asymmetric 48.6° grain boundary (2 -5 0)/(-14 -1 8) (Σ87) in fcc Ir by DFT-PBEsol (remark: not checked against measurements) → excess energy of the grain boundary per unit area 2.18 J/m2
Σ5 (001) twist grain boundary in fcc Au by RPBE (remark: the same calculation in r2SCAN missed its lab check) → excess energy of the grain boundary per unit area 0.258 J/m2
Σ3 (11-1)/(-1-15)[1-10] asymmetric tilt grain boundary in fluorite NiSi2 by DFT-PBEsol (remark: not checked against measurements) → excess energy of the grain boundary per unit area 0.544 J/m2
the Σ17 (410)[001] symmetric tilt grain boundary in CsCl-type RhAl by RPBE (remark: not checked against measurements) → excess energy of the grain boundary per unit area 1.311 J/m2
hcp Hf (112̄5)[11̄00] symmetric tilt grain boundary by DFT-PBEsol (remark: the same calculation in r2SCAN missed its lab check; a lower structure may exist; may depend on the cell's size) → excess energy of the grain boundary per unit area 0.851 J/m2
Σ25 (710)[001] symmetric tilt grain boundary in fcc Al by DFT-r2SCAN (remark: this method missed its lab check) → excess energy of the grain boundary per unit area 0.623 J/m2, excess volume divided by interface area, δV 0.34 angstrom
Σ39 (752)[-111] symmetric tilt grain boundary in fcc Cu by RPBE (remark: the same calculation in r2SCAN missed its lab check) → excess energy of the grain boundary per unit area 0.781 J/m2
(10-11)[1-210] symmetric tilt grain boundary in AlB2-type TiB2 by DFT-r2SCAN (remark: not checked against measurements) → excess energy of the grain boundary per unit area 2.985 J/m2, excess volume divided by interface area, δV 0.23 angstrom
the (40-41) twin boundary in WC-type MoP by RPBE (remark: not checked against measurements) → excess energy of the grain boundary per unit area 1.288 J/m2
Σ3 (557̄)/(1̄1̄3)[11̄0] ATGB in fcc Rh by RPBE (remark: the same calculation in r2SCAN missed its lab check) → excess energy of the grain boundary per unit area 1.116 J/m2
the Σ5 (001) twist grain boundary in bcc Fe by DFT-PBEsol (remark: the same calculation in r2SCAN missed its lab check) → excess energy of the grain boundary per unit area 2.045 J/m2
Σ59 (7-13)[11-2] symmetric tilt grain boundary in CsCl-type NiAl by DFT-PBEsol (remark: not checked against measurements) → excess energy of the grain boundary per unit area 1.223 J/m2
(0001) twin plane in WC-type WC by DFT-PBEsol (remark: not checked against measurements) → excess energy of the grain boundary per unit area 0.670 J/m2
Σ43 (335)[1-10] symmetric tilt grain boundary in rock-salt TiC by RPBE (remark: not checked against measurements) → excess energy of the grain boundary per unit area 1.728 J/m2
Σ83 (992)[1-10] symmetric tilt grain boundary in bcc Ta by DFT-PBEsol (remark: the same calculation in r2SCAN missed its lab check; may depend on the cell's size) → excess energy of the grain boundary per unit area 1.256 J/m2
Σ11 (995)/(-3 -3 13)[1-10] asymmetric tilt grain boundary in diamond-cubic Si by DFT-r2SCAN (remark: not checked against measurements) → excess energy of the grain boundary per unit area 0.774 J/m2, V_exc/A 0.07 angstrom
Σ25 (430)[001] symmetric tilt grain boundary in diamond-cubic C by DFT-PBEsol (remark: not checked against measurements) → excess energy of the grain boundary per unit area 3.624 J/m2
Σ5 (001) twist grain boundary in bcc Mo by DFT-PBEsol (remark: the same calculation in r2SCAN missed its lab check) → excess energy of the grain boundary per unit area 2.186 J/m2
the Σ5 (210)[001] symmetric tilt grain boundary in rock-salt TiN by DFT-PBEsol (remark: not checked against measurements) → excess energy of the grain boundary per unit area 1.956 J/m2
asymmetric 77° GB in hcp Ru with (9 5̄ 4̄ 3̄) of one grain parallel to (3̄ 8 5̄ 7̄) of the other by DFT-PBEsol (remark: not checked against measurements) → excess energy of the grain boundary per unit area 1.97 J/m2
Σ51 (551)[1-10] symmetric tilt grain boundary in bcc W by DFT-r2SCAN (remark: this method missed its lab check) → excess energy of the grain boundary per unit area 2.351 J/m2, excess volume divided by interface area, δV 0.25 angstrom
(116)[11̄0] symmetric tilt GB in C11b-structure MoSi₂ by DFT-r2SCAN (remark: not checked against measurements) → excess energy of the grain boundary per unit area 1.247 J/m2, excess volume divided by interface area, δV 0.15 angstrom
Σ3 (112)[1-10] symmetric tilt grain boundary in CsCl-type RuAl by DFT-PBEsol (remark: not checked against measurements) → excess energy of the grain boundary per unit area 0.610 J/m2
asymmetric 33.6° grain boundary (-2 -13 5)/(-3 -3 2) (Σ33) in CsCl-type ScAl by DFT-r2SCAN (remark: not checked against measurements; a lower structure may exist; may depend on the cell's size) → excess energy of the grain boundary per unit area 0.68 J/m2
the Σ29 (423)[11-2] symmetric tilt grain boundary in fcc Ag by RPBE (remark: the same calculation in r2SCAN missed its lab check) → excess energy of the grain boundary per unit area 0.420 J/m2
β-Ga₂O₃ (1̄11) twin boundary by DFT-HSE06 (remark: not checked against measurements) → excess energy of the grain boundary per unit area 1.017 J/m2